Simulation summary

When Ga2MgBr2Cl6 in P-3 is calculated with r2SCAN+rVV10, the Ga 4s electron count per atom (filled states) is 0.9, the centroid of the occupied Ga 4s PDOS (E_VBM = 0) is -8.26 eV, the Ga 4p electron count per atom (filled states) is 1.5, the Br 4p electron count per atom (filled states) is 5.3, the centroid of the occupied Br 4p PDOS (E_VBM = 0) is -0.94 eV and the Cl 3p electron count per atom (filled states) is 5.5.
When AgY6Te5 in C2/m is calculated with r2SCAN+rVV10, the Ag 4d electron count per atom (filled states) is 9.6, the centre of gravity of the occupied Ag 4d states with respect to the Fermi energy is -5.46 eV, the Y 4d electron count per atom (filled states) is 2.2, the centre of gravity of the occupied Y 4d states with respect to the Fermi energy is -2.84 eV, the Te 5s electron count per atom (filled states) is 1.6 and the centre of gravity of the occupied Te 5s states with respect to the Fermi energy is -12.68 eV.
We ran r²SCAN on CmCrPo2O in C2/m and found that its Po 6p electron count per atom (filled states) is 4.4, its centre of gravity of the occupied Po 6p states with respect to the Fermi energy is -2.66 eV, its O 2p electron count per atom (filled states) is 4.8 and its centre of gravity of the occupied O 2p states with respect to the Fermi energy is -5.08 eV.
We ran r²SCAN on ScV2Ga4 in I4/mmm and found that its Sc 3d electron count per atom (filled states) is 1.9, its centre of gravity of the occupied Sc 3d states with respect to the Fermi energy is -1.91 eV, its V 3d electron count per atom (filled states) is 4.0, its centre of gravity of the occupied V 3d states with respect to the Fermi energy is -1.66 eV, its Ga 4s electron count per atom (filled states) is 1.1 and its centre of gravity of the occupied Ga 4s states with respect to the Fermi energy is -7.14 eV.
When Ba5As2O2 in Fmmm is calculated with r2SCAN+rVV10, the O 2p electron count per atom (filled states) is 5.3 and the centroid of the occupied O 2p PDOS (E_VBM = 0) is -2.66 eV.
We ran r²SCAN on InTaP2O12S in Cc and found that its In 5s electron count per atom (filled states) is 0.5, its centroid of the occupied In 5s PDOS (E_VBM = 0) is -7.01 eV, its In 5p electron count per atom (filled states) is 0.8, its centroid of the occupied In 5p PDOS (E_VBM = 0) is -5.22 eV, its Ta 5d electron count per atom (filled states) is 2.4 and its centroid of the occupied Ta 5d PDOS (E_VBM = 0) is -4.99 eV.
We ran r²SCAN on AuYLa2 in P4mm and found that its Au 5d electron count per atom (filled states) is 9.6 and its centre of gravity of the occupied Au 5d states with respect to the Fermi energy is -4.86 eV.
When Ga4Pt2Ba3 in C2/m is calculated with r²SCAN, the Ga 4p electron count per atom (filled states) is 2.5 and the centre of gravity of the occupied Ga 4p states with respect to the Fermi energy is -2.31 eV.
We ran r²SCAN on UPd3Rb2S6 in Fmmm and found that its Rb 4p electron count per atom (filled states) is 6.0, its centroid of the occupied Rb 4p PDOS (E_VBM = 0) is -11.29 eV, its Pd 4d electron count per atom (filled states) is 8.9, its centroid of the occupied Pd 4d PDOS (E_VBM = 0) is -3.27 eV, its U 6d electron count per atom (filled states) is 2.5 and its U 5f electron count per atom (filled states) is 2.8.
When C12H8Cl4N2 in C2/c is calculated with r2SCAN+rVV10, the Cl 3p electron count per atom (filled states) is 5.1 and the centroid of the occupied Cl 3p PDOS (E_VBM = 0) is -4.20 eV.
We ran r²SCAN on In2Zr5Ge2 in Cmce and found that its Ge 4s electron count per atom (filled states) is 1.3, its centre of gravity of the occupied Ge 4s states with respect to the Fermi energy is -9.13 eV, its Ge 4p electron count per atom (filled states) is 3.0 and its centre of gravity of the occupied Ge 4p states with respect to the Fermi energy is -3.07 eV.
When Pa2AgAl3 in P63/mmc is calculated with r²SCAN, the Al 3p electron count per atom (filled states) is 2.0 and the centre of gravity of the occupied Al 3p states with respect to the Fermi energy is -3.05 eV.
We ran r²SCAN on CaNiPtGe2 in I-4m2 and found that its Ni 3d electron count per atom (filled states) is 8.9, its centre of gravity of the occupied Ni 3d states with respect to the Fermi energy is -1.90 eV, its Pt 5d electron count per atom (filled states) is 9.1, its centre of gravity of the occupied Pt 5d states with respect to the Fermi energy is -4.14 eV, its Ge 4s electron count per atom (filled states) is 1.5 and its centre of gravity of the occupied Ge 4s states with respect to the Fermi energy is -9.33 eV.
We ran r2SCAN+U+rVV10 on Ca3Mn5Cl16 in Cm and found that its Mn 3d electron count per atom (filled states) is 5.2, its centroid of the occupied Mn 3d PDOS (E_VBM = 0) is -2.67 eV, its Cl 3p electron count per atom (filled states) is 5.7 and its centroid of the occupied Cl 3p PDOS (E_VBM = 0) is -2.19 eV.
We ran r2SCAN+rVV10 on ScPSe2S2 in P-1 and found that its Sc 3d electron count per atom (filled states) is 1.6, its P 3p electron count per atom (filled states) is 2.9, its Se 4p electron count per atom (filled states) is 4.5, its centroid of the occupied Se 4p PDOS (E_VBM = 0) is -2.09 eV, its S 3p electron count per atom (filled states) is 4.5 and its centroid of the occupied S 3p PDOS (E_VBM = 0) is -2.49 eV.
When TiZrHf2N4 in P2/m is calculated with r²SCAN, the N 2p electron count per atom (filled states) is 4.2 and the centre of gravity of the occupied N 2p states with respect to the Fermi energy is -5.61 eV.